Simulation summary

| formula | case | functional | remark | result |
|---|---|---|---|---|
| Si(OEt)4 adsorbed on α-cristobalite SiO2(101) with 4.9 Si-CH3 per nm² | not dissociated, surface concentration 0.61E14 cm-2 | HSE06-D3//r2SCAN+rVV10 | not checked against measurements | E_ads (negative for stable adsorption) -0.64 eV |
| MnCl2(10-14) | reaction Mn* + 2 Cl* + 2 PMe3(g) → Mn vacancy + MnCl2(PMe3)2(g) at a top Mn atom (originally bonded to 5 Cl), 1.58 nm² cell | ωB97M-V//r2SCAN+rVV10 | not checked against measurements | overall energy of reaction per atom etched 0.96 eV |